Simulation summary

Within r2SCAN+rVV10, Np2Rb3Se6Y (space group C2/m, #12) is found to have a formation energy per atom of -1.88 eV per atom.
Ga2InZn3 (space group C2/m, #12) was studied in r²SCAN, where its average Bader volume per Zn atom equals 16.7 Å3, its average Bader volume per In atom equals 21.0 Å3 and its average Bader volume per Ga atom equals 19.0 Å3.